Calculated properties

When InTi₃S₆ [C2/m] is calculated with r2SCAN+rVV10, the shear modulus is 33 GPa and the Young's modulus is 76 GPa.
When Ca2PbO4 [Fd-3m] is calculated with r2SCAN meta-GGA, the shear modulus is 43 GPa and the Young's modulus is 113 GPa.
When ThTaN₃ [Pnma] is calculated with r2SCAN meta-GGA, the shear modulus is 141 GPa and the Young's modulus is 358 GPa.
When Ta₁₂W₄InSe₇ [P4mm] is calculated with r2SCAN+rVV10, the shear modulus is 68 GPa and the Young's modulus is 169 GPa.
When Hf₂Te [P4/nmm] is calculated with r2SCAN+D3, the shear modulus is 40 GPa and the Young's modulus is 94 GPa.
When KLiWO₄ (potassium lithium tungstate) [Cc] is calculated with r2SCAN meta-GGA, the shear modulus is 14 GPa and the Young's modulus is 34 GPa.
When Sc3Hf7C9 [R-3m] is calculated with r2SCAN meta-GGA, the shear modulus is 151 GPa and the Young's modulus is 362 GPa.
We ran r2SCAN meta-GGA on CuZr4Se4S4 [F-43m] and found that its shear modulus is 33 GPa and its Young's modulus is 84 GPa.
We ran r2SCAN meta-GGA on ZrRhAs [Pnma] and found that its shear modulus is 88 GPa and its Young's modulus is 229 GPa.
When CdInPTe [R3m] is calculated with r2SCAN+rVV10, the shear modulus is 21 GPa and the Young's modulus is 57 GPa.
When UZr3C4 [I4132] is calculated with r2SCAN meta-GGA, the shear modulus is 140 GPa and the Young's modulus is 348 GPa.
We ran r2SCAN meta-GGA on MoFe₆Sb₄ [I4mm] and found that its shear modulus is 26 GPa and its Young's modulus is 69 GPa.
When Ta2V3O12 [Pbcn] is calculated with r2SCAN meta-GGA, the shear modulus is 32 GPa and the Young's modulus is 85 GPa.
We ran DFT (PBEsol) on Nb₂CoOsSn₂ [I4̄2d] and found that its shear modulus is 59 GPa and its Young's modulus is 160 GPa.
When Ti₁₁MoSn₆ [P3̄1m] is calculated with r2SCAN meta-GGA, the shear modulus is 52 GPa and the Young's modulus is 137 GPa.
When ZrO(SeO₃) [Pnma] is calculated with r2SCAN+rVV10, the shear modulus is 38 GPa and the Young's modulus is 97 GPa.